| Formula | Space group | Functional | Lattice parameter a [Å] | Lattice parameter c [Å] | Density [g cm⁻³] | Mean nearest-neighbor separation [Å] |
|---|---|---|---|---|---|---|
| LaBiAl2O6 | I-42m | PBE | 5.377 | 7.691 | 7.435 | 2.039 |